First-principles data

1. CsNaSiF6 (P312): r2SCAN meta-GGA splitting of the top two valence bands 0.00 eV
2. LiAcVN3 (Cmcm): r2SCAN meta-GGA splitting of the top two valence bands 0.32 eV
3. CsCdPdF5 (Imma): r2SCAN meta-GGA splitting of the top two valence bands 0.79 eV
4. Ag6TeO6 (silver orthotellurate) (R-3): r2SCAN meta-GGA splitting of the top two valence bands 0.18 eV
5. Mg3PN (P21/m): r2SCAN meta-GGA splitting of the top two valence bands 0.00 eV
6. K2PbTe3O12 (R-3m): r2SCAN meta-GGA splitting of the top two valence bands 0.00 eV
7. Mo2Sb2O11 (R-3m): r2SCAN+rVV10 splitting of the top two valence bands 0.05 eV
8. K2Zr6O13 (C2/m): r2SCAN meta-GGA splitting of the top two valence bands 0.00 eV
9. IrGeP (Pmn2_1): r2SCAN meta-GGA splitting of the top two valence bands 0.00 eV
10. Na3Ag3P2 (R-3m): r2SCAN meta-GGA splitting of the top two valence bands 0.00 eV
11. Na3Tl3HgBr8 (R-3m): r2SCAN+rVV10 splitting of the top two valence bands 0.37 eV
12. C7H6AuCl3N2 (Cc): r2SCAN+rVV10 splitting of the top two valence bands 0.21 eV